* tetragonal FeIr9Zr2 (space group P4/mmm, no. 123): DFT-r2SCAN rigidity modulus 158 GPa, Young's modulus (Y) 401 GPa, Poisson's coefficient ν 0.27, crystallographic density Dx 18.2 g/cm^3, bulk modulus under hydrostatic loading 295 GPa, universal anisotropy factor AU 0.53
* orthorhombic CuPtRhZr (space group Pmmm, no. 47): DFT-r2SCAN (remark: metallic, and in good metals electrons carry most of the heat) bulk modulus divided by modulus of rigidity 2.31, longitudinal sound velocity vL 5.09 km s⁻¹, shear sound velocity 2.67 km s⁻¹, mean sound velocity vm 2.98 km s⁻¹, Debye temperature TD 359 K, minimum lattice contribution to the thermal conductivity 0.95 W/(m K)